TaIr2Al5 [#139], with the lattice vectors of TaCo2Al5 by PET-OMat-S (machine-learned potential) → elastic constant C44 135.9 GPa, Poisson's ratio (Hill average) 0.288, longitudinal speed of sound in a polycrystal 6.002 km/s, transverse speed of sound in a polycrystal 3.273 km/s, elastic Debye temperature 452.4 K
NiIr2Ge2 [#127], pressure: 5 GPa by DFT (LDA) → calculated band gap 0.00 eV
FeN3O3Br [P63mc] by r2SCAN+D3(BJ) → volume 17.4 Å³/atom
Cs4Mg2Cd2Sb3As [Fmm2], at 2 GPa by DFT-HSE06 → calculated band gap 0.87 eV
MoVS3Se [#6] by r2SCAN+rVV10 → density of states within about 0.2 eV of the Fermi level 0.470 states/eV per atom, shear modulus (Hill average) 31.55 GPa, Young's modulus (Hill average) 78.92 GPa, Poisson's ratio (Hill average) 0.251
CrCo6Sn [P4/mmm] by DFT-PBEsol (remark: doubtful) → volume 11.3 Å³/atom
TlNiAlF6 [#149], (0001) plane strained biaxially by +3.6%, remaining dimensions unchanged by MACE-MPA-0 (machine-learned potential) → energy relative to the unstrained cell 15.76 meV/atom, mean in-plane stress, positive in tension 4.072 GPa
Y2Sc2BiSe3 [#65] by DFT-HSE06 → calculated band gap 0.00 eV
Mg2HgZnTe4 [#6] by DFT-r2SCAN → mean electron mass 0.10 m_e
TiHfZrTaSe8 [Cm], at 4 GPa by BEEF-vdW → density of states within about 0.4 eV of the Fermi level 0.360 states/eV per atom
BaCaCdSb2 [#36] by DFT-HSE06 → calculated band gap 0.81 eV
Zr5Co2SiGe3 [#156] by PBEsol+SOC → net moment 0.08 μB/atom
MnFeCo2Ni [#42], (001) plane strained biaxially by +2.4%, remaining dimensions unchanged by DFT-PBEsol → mean distance to the nearest neighbour 2.420 Å, shortest distance from Co to its first shell of neighbours 2.415 Å, longest distance from Co to its first shell of neighbours 2.450 Å
MnCo2Pb [Fm-3m], on the lattice of MnCo2Sn by DFT-r2SCAN → density of states within about 0.2 eV of the Fermi level 0.455 states/eV per atom, mean Fermi velocity 4.988 10⁵ m/s, spin polarisation near the Fermi level 5.85 %, largest spin moment on one atom 3.482 μB
Ti2FeIr2PdAl2 [P-4m2] by PET-OMat-S (machine-learned potential) → lowest optical phonon at the zone centre (negative if imaginary) 105.2 cm⁻¹
MgAl2O4 spinel [Fd-3m], +1.5% uniaxial strain along [111], other dimensions held by DFT-HSE06 (remark: doubtful: the k-mesh, or the interpolation on it, may be too coarse) → onset of strong absorption (10 per μm) 7.341 eV